DFT results

PBE+U run on BaSrSbVO6 (#216) (remark: doubtful: it includes the strain energy of another functional's geometry) finished: energy of mixing from Ba2SbVO6 and Sr2SbVO6 in the Fm-3m structure = 5.817 meV/atom